zirconium silicate (ZrSiO4) (P2/c, #13) was studied in r²SCAN, where its theoretical density equals 5.27 g/cm^3 and its cohesive energy (E_coh) equals 6.86 eV atom⁻¹. In the lab, ZrSiO4 (zircon, I41/amd) shows a density of 4.7 g/cm³ (298 K).

Zr2S5 (P2_1/m, #11) was studied in r2SCAN+rVV10, where its theoretical density equals 3.71 g/cm^3, its decomposition energy (negative if stable) equals 3 meV per atom and its cohesive energy (E_coh) equals 5.50 eV atom⁻¹. When Zr2S5 (phase not stated) is measured, the density is 4.1 g/cm³.

Within r2SCAN+rVV10, Mg2SbI (I-42d, #122) is found to have a theoretical density of 3.47 g/cm^3, a decomposition energy (negative if stable) of 148 meV per atom and a cohesive energy (E_coh) of 2.59 eV atom⁻¹.

BiCu3SnS4 (P-42m, #111) was studied in r2SCAN+rVV10, where its theoretical density equals 5.44 g/cm^3, its decomposition energy (negative if stable) equals 224 meV per atom, its cohesive energy (E_coh) equals 3.58 eV atom⁻¹ and its electronic DOS g(E_F) equals 0.10 per eV per atom.

Ca2GaSnN3 (C2/m, #12) was studied in r²SCAN, where its theoretical density equals 4.85 g/cm^3, its decomposition energy (negative if stable) equals 81 meV per atom and its cohesive energy (E_coh) equals 4.21 eV atom⁻¹.

Within r2SCAN+rVV10, GeB2Se5 (C2, #5) is found to have a theoretical density of 5.06 g/cm^3, a decomposition energy (negative if stable) of 81 meV per atom and a cohesive energy (E_coh) of 3.93 eV atom⁻¹.

Within r²SCAN, scandium oxide (Sc2O3) (R-3c, #167) (spin polarisation off) is found to have a theoretical density of 3.92 g/cm^3 and a cohesive energy (E_coh) of 7.14 eV atom⁻¹. As measured, Sc2O3 (Ia-3) has a density of 3.86 g/cm³ (calculated theoretical (pore-free) density) and a cohesive energy of 7.07 eV per atom (heats of formation).

PtIn2Se5 (R-3m, #166) was studied in r2SCAN+rVV10, where its theoretical density equals 7.28 g/cm^3, its decomposition energy (negative if stable) equals 27 meV per atom, its cohesive energy (E_coh) equals 3.68 eV atom⁻¹ and its electronic DOS g(E_F) equals 0.10 per eV per atom.

AuInTe2 (I-42d) was studied in r2SCAN+rVV10, where its theoretical density equals 7.18 g/cm^3, its decomposition energy (negative if stable) equals 41 meV per atom and its cohesive energy (E_coh) equals 3.11 eV atom⁻¹.

Within r²SCAN, MnCu7Al2Si2 (P2/c, #13) is found to have a theoretical density of 6.66 g/cm^3, a decomposition energy (negative if stable) of 235 meV per atom, a cohesive energy (E_coh) of 3.88 eV atom⁻¹ and an electronic DOS g(E_F) of 0.33 per eV per atom.

Within r²SCAN, Fe2W2O9 (R-3c, #167) is found to have a theoretical density of 7.35 g/cm^3, a decomposition energy (negative if stable) of 71 meV per atom and a cohesive energy (E_coh) of 5.91 eV atom⁻¹.

Within r2SCAN+rVV10, PtN2O7 (Pc) is found to have a theoretical density of 4.32 g/cm^3, a decomposition energy (negative if stable) of 40 meV per atom and a cohesive energy (E_coh) of 3.87 eV atom⁻¹.

Within r2SCAN+rVV10, Sn2GeO4 (P-1, #2) is found to have a theoretical density of 5.86 g/cm^3, a decomposition energy (negative if stable) of 54 meV per atom and a cohesive energy (E_coh) of 4.82 eV atom⁻¹.

Within r2SCAN+rVV10, BiNbSbSe6 (P3m1, #156) is found to have a theoretical density of 6.46 g/cm^3, a decomposition energy (negative if stable) of 183 meV per atom, a cohesive energy (E_coh) of 3.52 eV atom⁻¹ and an electronic DOS g(E_F) of 0.55 per eV per atom.

CoWO3(SeO4) (P21) was studied in r2SCAN+U+rVV10, where its theoretical density equals 5.29 g/cm^3 and its decomposition energy (negative if stable) equals 116 meV per atom.

Within r²SCAN, NdCrOTe (P4/nmm, #129) is found to have a theoretical density of 6.78 g/cm^3 and a decomposition energy (negative if stable) of 105 meV per atom.

BaCaGe (Pnma, #62) was studied in r²SCAN, where its theoretical density equals 4.15 g/cm^3 and its cohesive energy (E_coh) equals 3.38 eV atom⁻¹.

PAt3O4 (Pbcn, #60) was studied in r2SCAN+rVV10, where its theoretical density equals 6.28 g/cm^3 and its decomposition energy (negative if stable) equals -64 meV per atom.

Mg2O (P4/nmm) was studied in r²SCAN, where its theoretical density equals 2.65 g/cm^3, its decomposition energy (negative if stable) equals 34 meV per atom, its cohesive energy (E_coh) equals 4.04 eV atom⁻¹ and its electronic DOS g(E_F) equals 0.13 per eV per atom.

Within r²SCAN, chalcopyrite BeCN2 (I-42d, #122) is found to have a theoretical density of 3.34 g/cm^3, a decomposition energy (negative if stable) of 130 meV per atom and a cohesive energy (E_coh) of 5.71 eV atom⁻¹.

La6NbNi (Imma, #74) was studied in r²SCAN, where its theoretical density equals 6.29 g/cm^3, its decomposition energy (negative if stable) equals 40 meV per atom, its cohesive energy (E_coh) equals 4.38 eV atom⁻¹ and its electronic DOS g(E_F) equals 0.98 per eV per atom.

Na2HgZnAs2 (P2_1/m, #11) was studied in r2SCAN+rVV10, where its theoretical density equals 6.14 g/cm^3, its decomposition energy (negative if stable) equals 11 meV per atom, its cohesive energy (E_coh) equals 2.23 eV atom⁻¹ and its electronic DOS g(E_F) equals 0.00 per eV per atom.

Fe3Ni3Sb4 (P-4m2, #115) was studied in r2SCAN+rVV10, where its theoretical density equals 8.04 g/cm^3, its decomposition energy (negative if stable) equals 196 meV per atom, its cohesive energy (E_coh) equals 4.04 eV atom⁻¹ and its electronic DOS g(E_F) equals 0.69 per eV per atom.

Within r²SCAN, Ba3Ca2O5 (R-3m, #166) is found to have a theoretical density of 5.25 g/cm^3, a decomposition energy (negative if stable) of 96 meV per atom and a cohesive energy (E_coh) of 5.30 eV atom⁻¹.

CuBi3 (R-3m, #166) was studied in r2SCAN+rVV10, where its theoretical density equals 10.61 g/cm^3, its decomposition energy (negative if stable) equals 179 meV per atom, its cohesive energy (E_coh) equals 2.76 eV atom⁻¹ and its electronic DOS g(E_F) equals 0.48 per eV per atom.

Ba3Y2P4 (Cmcm) was studied in r²SCAN, where its theoretical density equals 4.15 g/cm^3, its decomposition energy (negative if stable) equals 112 meV per atom and its cohesive energy (E_coh) equals 4.51 eV atom⁻¹.

PmScSiO5 (Pbca, #61) was studied in r²SCAN, where its theoretical density equals 5.03 g/cm^3 and its decomposition energy (negative if stable) equals 23 meV per atom.

TiTa2O7 (P6_3/mmc, #194) was studied in r2SCAN+rVV10, where its theoretical density equals 6.58 g/cm^3, its decomposition energy (negative if stable) equals 305 meV per atom and its cohesive energy (E_coh) equals 7.06 eV atom⁻¹.

NaZnAlN2 (P2/m, #10) was studied in r²SCAN, where its theoretical density equals 4.02 g/cm^3 and its cohesive energy (E_coh) equals 3.86 eV atom⁻¹.

Within r2SCAN+rVV10, Cu3VO6 (P-1, #2) is found to have a theoretical density of 5.35 g/cm^3, a decomposition energy (negative if stable) of 6 meV per atom and a cohesive energy (E_coh) of 4.82 eV atom⁻¹.

Ta4Si (P2/c, #13) was studied in r²SCAN, where its theoretical density equals 14.55 g/cm^3, its decomposition energy (negative if stable) equals 56 meV per atom, its cohesive energy (E_coh) equals 7.63 eV atom⁻¹ and its electronic DOS g(E_F) equals 0.63 per eV per atom.

Te2S (P21) was studied in r2SCAN+rVV10, where its theoretical density equals 5.20 g/cm^3 and its cohesive energy (E_coh) equals 2.66 eV atom⁻¹.